Simulation summary

HSEsol gives orthorhombic Sc2InAlN4 (Cmmm) (uniaxial strain ∥ [100]: +2%) a computed electronic band gap of 1.93 eV.
DFT-LDA predicts that orthorhombic YSc2InN4 (Pmm2) has a computed electronic band gap of 0.68 eV.
GGA-PBEsol gives Sr2ZrSnO6 (P4/mmm) a computed electronic band gap of 2.29 eV.
GW (G0W0@PBE) gives HfZrO4 (I-4m2) a computed electronic band gap of 5.82 eV.